Calculated properties

## N2H4* + F* → NH2NH* + HF* on Ir(111) (7.8 F/nm² precoverage), 1.03 nm² cell
RPBE//rev-vdW-DF2 results
transition-state destabilization relative to the clean surface, both energies referenced to the gas (positive = less stable): -0.95 eV

## reaction star-C4* → CCC* + C* on Al-terminated γ-TiAl(110), star-C4: three bare carbon atoms around a fourth
harmonic transition-state theory on RPBE//rev-vdW-DF2 results
200 °C forward rate constant, log10(k/s⁻¹): 2.1
300 °C forward rate constant, log10(k/s⁻¹): 4.1
400 °C forward rate constant, log10(k/s⁻¹): 5.5
log10 of the site-normalized backward rate constant in s⁻¹ at unit coverages, 300 °C: -0.2

## bcc Mo(211) under a thin melt-quenched TiN layer, layer of 44 atoms per nm², mean of 2 samples, 146 Å² surface cell
PBEsol + Boltzmann transport results
remark: the same calculation in r2SCAN missed its lab check; a learned potential made the layer; so thin a layer can crystallize, which makes the result depend on the cell
diffuse scattering fraction 1 - p (0 for specular scattering): 0.765
Δρ·d per surface, thick-film limit, averaged over current directions: 8.52 μΩ cm nm
thickness-normalised excess resistivity Δρ·d for one surface of a thick film, current in the [1-1-1] direction: 7.68 μΩ cm nm
thickness-normalised excess resistivity Δρ·d for one surface of a thick film, current in the [01-1] direction: 9.36 μΩ cm nm

## gaseous In(C5Me5), name: (pentamethylcyclopentadienyl)indium
PBE0-D3(BJ)//ωB97X-D3(BJ) results
remark: not checked against measurements
IE_v: 7.27 eV
adiabatic ionization energy: 6.71 eV

## Ga and Lu co-doped wurtzite AlN (12.5% and 12.5% of cation sites, respectively), stress-free, one quasi-random Al36Ga6Lu6N48 cell
hybrid DFT (HSE06) results
remark: not checked against measurements
a-axis lattice constant: 3.193 angstrom
unit-cell edge c: 5.069 angstrom

## CH2CHNH2* dissociation to CH2CHNH* + H* on the NiAl(110) surface exposing both Al and Ni
rev-vdW-DF2 results
breaking N-H bond distance at the TS: 1.54 angstrom
ν_imag of the transition state (magnitude, slab frozen): 829 cm^-1
Bader charge on the adsorbate in the transition state (net): -0.82 e
ZPE correction to the forward barrier: -0.23 eV

## SrHfO3 in the perovskite structure with 1 H_i and 1 Hf-site Al per 8 f.u., lowest arrangement found, stress-free, space group P1, pseudocubic axes a ≤ b ≤ c, single domain at 0 K and fixed strain
DFT (LDA) results
remark: the same calculation in r2SCAN+rVV10 missed its lab check; the cell is polar, so this may be a frozen ferroelectric's response
smallest principal value of the zero-frequency dielectric tensor: 23.2
median eigenvalue of the static permittivity tensor εs: 25.7
largest principal component of the total (electronic + ionic) static dielectric tensor: 45.5

## rutile SnO2, antimony incorporated on the tin sublattice (Sb_Sn), charge +1
DFT (r2SCAN) results
remark: such values missed their lab check
oxygen 1s initial-state chemical shift in binding energy, referenced to the perfect lattice and averaged over the 2 atoms in the lower-valued of 2 distinct sets lying 2.0 Å from the centre of the defect: 0.75 eV
average initial-state O 1s core-level shift (CLS, binding-energy scale) from pristine bulk for 4 atoms in the shell 2.0 Å from the defect center, higher in value of the shell's 2 environments: 0.82 eV
initial-state EB(defective) − EB(pristine) for O 1s, averaged over 4 atoms 3.6 Å from the defect center: 0.32 eV